Computed values

Within r²SCAN, La2Au2In (P4/mbm) is found to have a ħω_p of 3.76 eV, a Fermi velocity vF (rms) of 4.57 ×10⁵ m/s, a λ × ρ0 of 16.9 ×10⁻¹⁶ Ω m², an ωp,min of 3.33 eV, a maximum plasma frequency of 4.48 eV and a ρ0λ along the best axis of 12.9 ×10⁻¹⁶ Ω m². La2Pd5Sn2 (P4/mmm) was studied in r²SCAN, where its ħω_p equals 4.07 eV, its Fermi velocity vF (rms) equals 5.40 ×10⁵ m/s, its λ × ρ0 equals 17.6 ×10⁻¹⁶ Ω m², its ωp,min equals 4.05 eV, its maximum plasma frequency equals 4.12 eV and its ρ0λ along the best axis equals 16.6 ×10⁻¹⁶ Ω m². LaAu2In4 (Pnma) was studied in r²SCAN, where its ħω_p equals 3.16 eV, its Fermi velocity vF (rms) equals 5.56 ×10⁵ m/s, its λ × ρ0 equals 29.3 ×10⁻¹⁶ Ω m², its ωp,min equals 2.52 eV, its maximum plasma frequency equals 4.07 eV and its ρ0λ along the best axis equals 17.7 ×10⁻¹⁶ Ω m². Mn2Pd8S (P4/mmm) was studied in r²SCAN, where its ħω_p equals 3.76 eV, its Fermi velocity vF (rms) equals 4.34 ×10⁵ m/s, its λ × ρ0 equals 17.0 ×10⁻¹⁶ Ω m², its ωp,min equals 3.55 eV, its maximum plasma frequency equals 4.15 eV and its ρ0λ along the best axis equals 14.6 ×10⁻¹⁶ Ω m².